Simulation summary

crystal & symmetry & case & functional & remark & result \\
\hline
Cu2ThSi2 & I4/mmm & Cu_i^{0} center, 25 atoms per supercell & r2SCAN & - & largest shift of a host atom 0.396 Å \\
MoSeTe & - & sheet & HSE06@PBE & doubtful & electron affinity 3.18 eV \\
Pb4SeS3 & Pm-3m & - & WC & - & bulk modulus 60 GPa \\
TiZrSi2 & Pmn21 & (110) surface plane, 9.7 Å thick & PET-OMAD-S (machine-learned potential) & - & surface energy 2.03 J/m² \\